Computed values

Formula & Symmetry & Method & Remark & Formation energy [eV per atom] \\
\hline
CaAuZn2Ge & I4mm, No. 107 & vdW-DF-C09 & - & -0.5 \\
InB3N4 & P-43m, No. 215 & PBEsol & - & -0.4 \\
MnCuAl2 & P4/mmm, No. 123 & PBEsol & - & -0.2 \\
CuAlO2 (copper(I) aluminate) & Pna2_1, No. 33 & optPBE-vdW & - & -2.1 \\
CaAl2Bi2 & R-3m, No. 166 & PET-OMAD-S (machine-learned potential) & - & -0.2 \\
NbV2Au9 & P-3m1, No. 164 & PBEsol & - & 0.1 \\
CuTaGe & I4/mmm, No. 139 & PBEsol+SOC & doubtful: it includes the strain energy of another functional's geometry & -0.2 \\
PdSi2 & Pnnm, No. 58 & TM & - & -0.3 \\
Sr4MgO5 & I4/mmm, No. 139 & WC & doubtful: it includes the strain energy of another functional's geometry & -2.7 \\
PtCuAl2 & I-4m2 & MS-PBEl & - & -0.7 \\
ZrIrAuZn & I-4m2, No. 119 & vdW-DF-cx & - & -0.6 \\
ordered Sn0.375Si0.125Ge0.5 & Amm2, No. 38 & PBEsol & - & 0.1 \\
MoNi3 & Pm-3n, No. 223 & HSE06 & doubtful: it includes the strain energy of another functional's geometry & 0.1 \\
Sn3Zn3Te5Se & Cm, No. 8 & vdW-DF2 & - & -0.4 \\
Sc4Cu3Ag & Im-3m, No. 229 & PBEsol & - & -0.3 \\
Ta2WCu & Fm-3m, No. 225 & HSE06 & - & 0.1 \\
Ag2CdGeTe4 & I-42m, No. 121 & PBEsol & - & -0.1 \\
Ce3CoSn & Pm-3m & PBEsol & - & -0.3 \\
InGa2As2Sb & Cm & LDA & - & -0.2 \\
BaCu2P4 & I4/mmm & rMS-RPBEl & - & -0.4 \\
NaGaSnS4 & I-4, No. 82 & mBEEF & - & -0.8 \\
Sc3ZnC & Pm-3m & RPA@r2SCAN & - & -0.5 \\
In3GaN2As2 & Cm & GAM & - & 0.2 \\
LuNbO4 (lutetium orthoniobate) & P2_1/c, No. 14 & SevenNet-0 (machine-learned potential) & - & -3.1 \\
W2Nb3C5 & P-6m2, No. 187 & r2SCAN & - & -0.2 \\
LiRuF6 & R-3, No. 148 & r2SCAN & - & -2.3 \\
Mg2NH & R-3m, No. 166 & PET-OMAD-S (machine-learned potential) & - & -0.6 \\
ordered TaSnS3.5Se0.5 & P3m1, No. 156 & rVV10 & - & -0.7 \\
MgSi & P2_1/m, No. 11 & r2SCAN-L & doubtful: it includes the strain energy of another functional's geometry & 0.0 \\
ordered Ba2Sb0.75As0.25 & Amm2, No. 38 & SevenNet-l3i5 (machine-learned potential) & - & -0.9 \\
Ti2Ru2NiCuAl2 & P-4m2, No. 115 & r2SCAN & - & -0.6 \\
LiAlS2 (lithium aluminum disulfide) & R-3m, No. 166 & vdW-DF2 & - & -1.3 \\